Computed values

| formula | space group | theory | remark | orientationally averaged effective hole mass (harmonic average) [m_0] |
|---|---|---|---|---|
| monoclinic LiLa₂TaO₆ | P2₁/c, No. 14 | vdW-DF-C09 | doubtful | 2.357 |